Computed values

| compound | symmetry | system | functional | result |
|---|---|---|---|---|
| orthorhombic Ta₃N₅ | - | Mo interstitial | HSE06 hybrid DFT | shortest Mo–N separation, defect charge +6 1.93 Å; shortest Mo–N separation, defect charge +5 2.11 Å; shortest Mo–N separation, defect charge +4 2.16 Å; shortest Mo–N separation, defect charge +2 2.20 Å; shortest Mo–N separation, defect charge +1 2.14 Å; shortest Mo–N separation, defect charge 0 2.15 Å |
| indium nitride (InN) | - | Mo interstitial | r2SCAN meta-GGA | shortest Mo–N separation, defect charge +5 1.95 Å |
| indium aluminum nitride (InAl₇N₈) | Cm | Mo interstitial, an ordered alloy | r2SCAN meta-GGA | shortest Mo–N separation, defect charge +3 2.09 Å; shortest Mo–N separation, defect charge +2 2.11 Å; shortest Mo–N separation, defect charge +1 2.23 Å; shortest Mo–N separation, defect charge 0 2.26 Å |
| gallium nitride (GaN) | - | Mo-on-Ga substitution | HSE06 hybrid DFT | shortest Mo–N separation, defect charge +3 1.85 Å; off-center displacement of Mo (charge state +3) 0.03 Å; shortest Mo–N separation, defect charge +2 1.90 Å; off-center displacement of Mo (charge state +2) 0.06 Å; shortest Mo–N separation, defect charge +1 1.95 Å; off-center displacement of Mo (charge state +1) 0.08 Å |